DFT results

crystal, symmetry, case, theory, remark, result
Co6ZrSi4, P-6m2, -, HSE06, -, density of states N(E) averaged over approximately EF ± 0.4 eV 0.286 states/eV per atom
TaCo3, P6_3/mmc, "(0001)-oriented surface, 10.3 Å film", HSE03, -, calculated Eg 0.00 eV
Sc6Ag5Bi, Immm, "neutral Ag vacancy (site 1 of 3), 24-atom cell", PBEsol, doubtful: it relaxed to a cell whose proportions differ from the given one's by over 8%, density of states N(E) averaged over approximately EF ± 0.4 eV 1.078 states/eV per atom
Ga2Al2P3As, Pm, "neutral Ga self-interstitial, 32-atom cell, from the pure elements", r2SCAN+D3(BJ)-ATM, doubtful, energy of formation 3.68 eV